First-principles data

PBEsol + defect scattering theory run on Cu [Fm-3m], Fe on Cu's site finished: residual resistivity per atomic percent in the dilute limit = 7.86 μΩ cm per at.%
rev-vdW-DF2 run on BH(a) → B(a) + H(a) dissociation step on the Ir(111) facet finished: breaking B-H bond distance at the TS = 1.73 Å, imaginary frequency of the transition state (magnitude, rigid slab) = 448 1/cm, q_ads(TS), net Bader charge = 0.39 e, ZPE correction to the forward barrier = -0.06 eV
harmonic transition-state theory on optB88-vdW//rev-vdW-DF2 run on reaction CuCl* + Al* → AlCl* + Cu* on Al-terminated θ-CuAl2(001) precovered with 15.7 Al per nm², slab cell with a surface area of 1.46 nm² (remark: the same calculation in rev-vdW-DF2 missed its lab check on clean surfaces' barriers; the surface itself rearranges; an adsorbed state may be short-lived; it may split as it lands; the barrier may be too low, as DFT didn't follow the whole path; only an estimate, as no saddle converged) finished: log10 of the forward rate constant in site⁻¹ s⁻¹ at 200 °C and unit coverages = 8.4, log10 of the forward rate constant in site⁻¹ s⁻¹ at 300 °C and unit coverages = 9.1, log10 of the forward rate constant in site⁻¹ s⁻¹ at 400 °C and unit coverages = 9.7
harmonic transition-state theory on RPBE//rev-vdW-DF2 run on the reaction SiI* + H* → HI* + Si* on Si-terminated NiSi2(111) finished: log10 of the forward rate constant in site⁻¹ s⁻¹ at 200 °C and unit coverages = 3.7, log10 of the forward rate constant in site⁻¹ s⁻¹ at 300 °C and unit coverages = 5.3, log10 of the forward rate constant in site⁻¹ s⁻¹ at 400 °C and unit coverages = 6.4, log₁₀(k_−1/s⁻¹), reverse step, per site with θ = 1 for each reacting adsorbate, T = 300 °C = 11.9
PBEsol on rescaled r2SCAN geometries run on cobalt disilicide [Fm3̄m], unsupported 2.45-nm-thick nanosheet with (111) faces, made, slab of 24 atomic layers cleaved to leave Si 0.77 Å above the underlying Co plane on each face (remark: this method missed its lab check on elements' work functions) finished: work function Φ = 5.14 eV
r²SCAN run on non-crystalline Ga₂O₃, H atom (of a hydroxyl; nearest O at 0.971 and 2.00 Å; its O has Ga at 1.94 Å (which has 5 O)) at interstitial H (charge -1; as a hydroxyl; nearest metals Ga at 2.6 Å, Ga at 2.6 Å, Ga at 2.8 Å, Ga at 2.9 Å and Ga at 3.1 Å) (remark: such values missed their lab check, which had only other elements; a learned potential made the glass; metals trap two of the electrons, and in HSE06 such forms are almost never as stable as charge +1; includes a lasting rearrangement of the glass) finished: C_Q (e²qQ/h) of ²H = 0.276 MHz, EFG asymmetry parameter η = 0.05
PBEsol (partly with r2SCAN force constants) + T-matrix and Boltzmann transport run on rock-salt magnesium oxide, copper at an interstitial site, charge state +1, free-carrier scattering neglected, defect concentration 1 × 10²⁰ cm⁻³, T = 300 K, RTA (remark: the same calculation in r2SCAN missed its lab check on dopants that give free carriers; the defect's scattering is probably a little low; may not be converged in the phonon mesh; rough, as an atom is too loosely held to be harmonic) finished: phonon frequency f_50 at 50% of the accumulated κph = 6.3 THz, mean free path below which phonons carry 50% of the heat = 22 nm
PBEsol on rescaled r2SCAN geometries run on LiF [Fm-3m], cleavage on the (100) plane, cut between atomic planes 1.99 Å apart, with Li and F outermost on both sides (remark: not checked against measurements) finished: relaxed cleavage energy (sum over both faces, 1×1 cell) = 0.717 J/m², rigid W_sep (both faces together, unrelaxed) = 0.757 J/m², peak cohesive stress in unrelaxed cleavage, approximated by the stress at r2SCAN's peak-stress opening = 7.48 GPa
HSE06 on r2SCAN geometries run on amorphous InGaO_x (In/Ga = 3/1), O atom (bonded to 3 In and 1 Ga; 3.98 Å from the defect) at interstitial H (charge -1; as H on metal; nearest metals In at 1.9 Å, In at 2.0 Å, Ga at 3.0 Å, In at 3.1 Å and In at 3.4 Å) (remark: such values missed their lab check; a learned potential made the glass; usually not the lowest form at this charge; includes a lasting rearrangement of the glass) finished: C_Q (e²qQ/h) of ¹⁷O = -2.71 MHz
optB88-vdW//rev-vdW-DF2 run on surface reaction AlH₃Br* → AlH₃* + Br* on the Al-terminated γ-TiAl(110) surface (remark: this method puts whole depositions too far uphill; a bond is so stretched that an adsorbate may be little more than its pieces) finished: reaction energy with each species adsorbed separately = 0.56 eV
PBE0-D3(BJ) run on gaseous TiCp(NH2)3 finished: dipole moment = 0.02 D, orbital energy of the HOMO = -6.47 eV, calculated E_LUMO − E_HOMO = 5.79 eV, ZPE correction to the electronic energy = 422.1 kJ/mol, S°_298 = 422 J/(mol K), ω of the strongest IR band (harmonic) = 820 1/cm
r2SCAN+rVV10 run on glassy ZrSiO₄, reaction Si-O + H2O → Si-OH + H-O of one molecule with one Si-O bond, one site chosen for a low-lying TS, bond length 1.67 Å, attacked Si neighbors: 4 O, leaving O neighbors: 1 Si + 2 Zr, angles to the bond: 98°, 105° (remark: a learned potential made the glass; rough, as the saddle's unstable mode wasn't resolved) finished: zero-point correction to ETS, with the free gas and the empty glass as reference = 0.08 eV
HSE run on interstitial Mo inside the layer in free-standing monolayer 2H-MoTe2 (remark: not checked against measurements) finished: binding energy of the free neutral atom to the sheet (positive if bound) = 3.37 eV
HSE run on 4H-SiC [P63mc], Al on Si's site, 4H polytype, charge 0, spin 1/2, on the hexagonal site of Si, about C1 symmetry, nucleus: C with 3 Si at 1.85 to 1.86 Å and 1 Al at 2.01 Å, with the most spin (remark: the cell is far too small for this state; sensitive to the k-mesh; rough, as it's sensitive to the k-mesh) finished: ¹³C hyperfine tensor eigenvalue with the smallest absolute value = -2.68 MHz, intermediate-magnitude principal value of the ¹³C hyperfine tensor = -2.71 MHz, largest-magnitude principal component of the carbon-13 HFC tensor = 33.3 MHz, core-polarization contribution to the ¹³C isotropic hyperfine coupling constant = -13.9 MHz
ωB97M-V//ωB97X-D3(BJ) run on gaseous Mo(iPrCp)H2, name: dihydrido(isopropylcyclopentadienyl)molybdenum finished: molybdenum 4d content of the orbital vacated by vertical electron removal = 78 %, hydrogen 1s content of the orbital vacated by vertical electron removal = 10 %, carbon 2p content of the orbital vacated by vertical electron removal = 7 %, r.m.s. radius of the orbital that loses an electron on vertical ionisation = 1.4 Å
HSE06 ΔSCF run on SiO2 on Si0.75Ge0.25(001) strained to Si, O atom (bonded to 2 Si at 1.61 to 1.67 Å with an angle of 137°; 2.8 Å from the defect's centre; 0.7 Å into the amorphous SiO2 from the interface) at interstitial H (charge -1; 3.3 Å into the amorphous SiO2 from the interface) in a stack (remark: atoms' shifts narrowly missed their lab check; one small model of the interface; the alloy is an ordered stand-in; a bond of the stack has broken) finished: XPS binding-energy shift of O 1s from the same atom's defect-free value = -0.51 eV